DFT results

Pt2CeBaAs2 (P-3m1) was studied in DFT (r2SCAN), where its partial DOS of Ba 5d states at EF per eV and Ba atom equals 0.14, its partial DOS of Ce 5d states at EF per eV and Ce atom equals 0.19, its partial DOS of Ce 4f states at EF per eV and Ce atom equals 3.63, its partial DOS of Pt 5d states at EF per eV and Pt atom equals 0.16, its partial DOS of As 4s states at EF per eV and As atom equals 0.012 and its partial DOS of As 4p states at EF per eV and As atom equals 0.25.
Within DFT (r2SCAN), ZrPt9Zn2 (P4/mmm) is found to have a partial DOS of Zr 4d states at EF per eV and Zr atom of 0.32, a partial DOS of Pt 5d states at EF per eV and Pt atom of 0.75 and a partial DOS of Zn 3d states at EF per eV and Zn atom of 0.012.
Within DFT (r2SCAN), ZnCo5 (C2/m) is found to have a partial DOS of Co 3d states at EF per eV and Co atom of 0.60 and a partial DOS of Zn 3d states at EF per eV and Zn atom of 0.012.
In3Ni12V (P4/mmm) was studied in DFT (r2SCAN), where its partial DOS of V 3d states at EF per eV and V atom equals 0.39, its partial DOS of Ni 3d states at EF per eV and Ni atom equals 0.65, its partial DOS of In 5s states at EF per eV and In atom equals 0.078 and its partial DOS of In 5p states at EF per eV and In atom equals 0.13.
Ta2InSe4 (Imm2) was studied in r2SCAN+rVV10, where its partial DOS of In 5s states at EF per eV and In atom equals 0.031, its partial DOS of In 5p states at EF per eV and In atom equals 0.083, its partial DOS of Ta 5d states at EF per eV and Ta atom equals 0.97 and its partial DOS of Se 4p states at EF per eV and Se atom equals 0.098.
Ag2Br4Cl (C2/m) was studied in r2SCAN+rVV10, where its partial DOS of Ag 4d states at EF per eV and Ag atom equals 0.29, its partial DOS of Br 4p states at EF per eV and Br atom equals 0.24 and its partial DOS of Cl 3p states at EF per eV and Cl atom equals 0.28.
Sb2Se (P21/m) was studied in r2SCAN+rVV10, where its partial DOS of Sb 5s states at EF per eV and Sb atom equals 0.009, its partial DOS of Sb 5p states at EF per eV and Sb atom equals 0.037 and its partial DOS of Se 4p states at EF per eV and Se atom equals 0.023.
PtMg2BaSi (I4mm) was studied in DFT (r2SCAN), where its partial DOS of Ba 5d states at EF per eV and Ba atom equals 0.56, its partial DOS of Pt 5d states at EF per eV and Pt atom equals 0.14 and its partial DOS of Si 3p states at EF per eV and Si atom equals 0.53.
Zn4AuAg3 (I4/mmm) was studied in DFT (r2SCAN), where its partial DOS of Ag 4d states at EF per eV and Ag atom equals 0.033, its partial DOS of Au 5d states at EF per eV and Au atom equals 0.051 and its partial DOS of Zn 3d states at EF per eV and Zn atom equals 0.004.
Within DFT (r2SCAN), CuNiMg4La2 (Amm2) is found to have a partial DOS of La 5d states at EF per eV and La atom of 0.93, a partial DOS of La 4f states at EF per eV and La atom of 0.074, a partial DOS of Ni 3d states at EF per eV and Ni atom of 0.30 and a partial DOS of Cu 3d states at EF per eV and Cu atom of 0.042.
Within DFT (r2SCAN), Ni2BaSi2 (Cmcm) is found to have a partial DOS of Ba 5d states at EF per eV and Ba atom of 0.23, a partial DOS of Ni 3d states at EF per eV and Ni atom of 0.35 and a partial DOS of Si 3p states at EF per eV and Si atom of 0.24.
Within DFT (r2SCAN), InHfSc (I4mm) is found to have a partial DOS of Sc 3d states at EF per eV and Sc atom of 0.65, a partial DOS of Hf 5d states at EF per eV and Hf atom of 0.70, a partial DOS of In 5s states at EF per eV and In atom of 0.015 and a partial DOS of In 5p states at EF per eV and In atom of 0.41.
AlLuB4 (Cmmm) was studied in DFT (r2SCAN), where its partial DOS of Lu 5d states at EF per eV and Lu atom equals 0.26, its partial DOS of Lu 4f states at EF per eV and Lu atom equals 0.004, its partial DOS of Al 3p states at EF per eV and Al atom equals 0.036 and its partial DOS of B 2p states at EF per eV and B atom equals 0.074.
InRu2La5 (I4/mcm) was studied in DFT (r2SCAN), where its partial DOS of La 5d states at EF per eV and La atom equals 0.97, its partial DOS of La 4f states at EF per eV and La atom equals 0.099, its partial DOS of Ru 4d states at EF per eV and Ru atom equals 0.33, its partial DOS of In 5s states at EF per eV and In atom equals 0.031 and its partial DOS of In 5p states at EF per eV and In atom equals 0.61.
Within DFT (r2SCAN), SrIn4Ga2 (Cmmm) is found to have a partial DOS of Sr 4d states at EF per eV and Sr atom of 0.39, a partial DOS of In 5s states at EF per eV and In atom of 0.17, a partial DOS of In 5p states at EF per eV and In atom of 0.27, a partial DOS of Ga 4s states at EF per eV and Ga atom of 0.069 and a partial DOS of Ga 4p states at EF per eV and Ga atom of 0.41.
AuSc6C4 (Cmcm) was studied in DFT (r2SCAN), where its partial DOS of Sc 3d states at EF per eV and Sc atom equals 0.29, its partial DOS of Au 5d states at EF per eV and Au atom equals 0.074 and its partial DOS of C 2p states at EF per eV and C atom equals 0.18.
Within DFT (r2SCAN), GaZrIr2 (I4/mmm) is found to have a partial DOS of Ir 5d states at EF per eV and Ir atom of 0.20, a partial DOS of Zr 4d states at EF per eV and Zr atom of 0.22, a partial DOS of Ga 4s states at EF per eV and Ga atom of 0.025 and a partial DOS of Ga 4p states at EF per eV and Ga atom of 0.17.
Within DFT (r2SCAN), Zn3AgSc4 (R-3m) is found to have a partial DOS of Sc 3d states at EF per eV and Sc atom of 1.06, a partial DOS of Ag 4d states at EF per eV and Ag atom of 0.076 and a partial DOS of Zn 3d states at EF per eV and Zn atom of 0.017.
Within DFT (r2SCAN), RhCeC2 (P43) is found to have a partial DOS of Ce 5d states at EF per eV and Ce atom of 0.060, a partial DOS of Ce 4f states at EF per eV and Ce atom of 0.85, a partial DOS of Rh 4d states at EF per eV and Rh atom of 0.056 and a partial DOS of C 2p states at EF per eV and C atom of 0.015.
V2Nb2C3 (C2/m) was studied in DFT (r2SCAN), where its partial DOS of Nb 4d states at EF per eV and Nb atom equals 0.51, its partial DOS of V 3d states at EF per eV and V atom equals 1.04 and its partial DOS of C 2p states at EF per eV and C atom equals 0.090.
Within DFT (r2SCAN), B19 CdMg is found to have a partial DOS of Cd 4d states at EF per eV and Cd atom of 0.005.
Within DFT (r2SCAN), InPtCa4 (C2/c) is found to have a partial DOS of Ca 3d states at EF per eV and Ca atom of 0.46, a partial DOS of Pt 5d states at EF per eV and Pt atom of 0.086, a partial DOS of In 5s states at EF per eV and In atom of 0.023 and a partial DOS of In 5p states at EF per eV and In atom of 0.77.
Au3Cu2 (C2/m) was studied in DFT (r2SCAN), where its partial DOS of Cu 3d states at EF per eV and Cu atom equals 0.11 and its partial DOS of Au 5d states at EF per eV and Au atom equals 0.080.
Within DFT (r2SCAN), Ta6W2Mo (C2/m) is found to have a partial DOS of Ta 5d states at EF per eV and Ta atom of 0.82, a partial DOS of W 5d states at EF per eV and W atom of 0.50 and a partial DOS of Mo 4d states at EF per eV and Mo atom of 0.50.
Within DFT (r2SCAN), AlTi4Ge7 (I-4m2) is found to have a partial DOS of Ti 3d states at EF per eV and Ti atom of 0.51, a partial DOS of Al 3p states at EF per eV and Al atom of 0.061, a partial DOS of Ge 4s states at EF per eV and Ge atom of 0.005 and a partial DOS of Ge 4p states at EF per eV and Ge atom of 0.068.
Within DFT (r2SCAN), AlRuSc2 (P4/mmm) is found to have a partial DOS of Sc 3d states at EF per eV and Sc atom of 0.41, a partial DOS of Ru 4d states at EF per eV and Ru atom of 0.26 and a partial DOS of Al 3p states at EF per eV and Al atom of 0.28.
Within DFT (r2SCAN), ScZrSb (I4/mmm) is found to have a partial DOS of Sc 3d states at EF per eV and Sc atom of 1.44, a partial DOS of Zr 4d states at EF per eV and Zr atom of 1.21, a partial DOS of Sb 5s states at EF per eV and Sb atom of 0.013 and a partial DOS of Sb 5p states at EF per eV and Sb atom of 0.10.
Within DFT (r2SCAN), pyrite-type cobalt ditelluride is found to have a partial DOS of Co 3d states at EF per eV and Co atom of 0.27, a partial DOS of Te 5s states at EF per eV and Te atom of 0.014 and a partial DOS of Te 5p states at EF per eV and Te atom of 0.24.
La3CSe2 (C2/c) was studied in r2SCAN+rVV10, where its partial DOS of La 5d states at EF per eV and La atom equals 0.51, its partial DOS of La 4f states at EF per eV and La atom equals 0.076, its partial DOS of C 2p states at EF per eV and C atom equals 0.13 and its partial DOS of Se 4p states at EF per eV and Se atom equals 0.050.
Al6Cr (Cmcm) was studied in DFT (r2SCAN), where its partial DOS of Cr 3d states at EF per eV and Cr atom equals 1.10 and its partial DOS of Al 3p states at EF per eV and Al atom equals 0.20.
Within DFT (r2SCAN), Ir3Ca4 (C2/c) is found to have a partial DOS of Ca 3d states at EF per eV and Ca atom of 0.20 and a partial DOS of Ir 5d states at EF per eV and Ir atom of 0.62.
PuTcB4 (Pbam) was studied in DFT (r2SCAN), where its partial DOS of Pu 6d states at EF per eV and Pu atom equals 0.19, its partial DOS of Pu 5f states at EF per eV and Pu atom equals 1.88, its partial DOS of Tc 4d states at EF per eV and Tc atom equals 0.69 and its partial DOS of B 2p states at EF per eV and B atom equals 0.081.